Within HSE06, ordered SrSe0.25S0.75 (space group C2/m) is found to have a computed lowest direct bandgap of 3.67 eV.

Within r²SCANh, LuCd2TaO6 (space group C2/m) is found to have a computed lowest direct bandgap of 3.65 eV, a D_calc of 8.86 g/cm³ and an energy above the convex hull of competing phases of 43 meV/atom.

Within HSE06, CaHg(CO3)2 (space group R-3) is found to have a computed lowest direct bandgap of 4.62 eV.

Within r²SCANh, ordered Mg0.5Zn0.5P2 (space group Pc) is found to have a computed lowest direct bandgap of 2.46 eV and a D_calc of 2.78 g/cm³.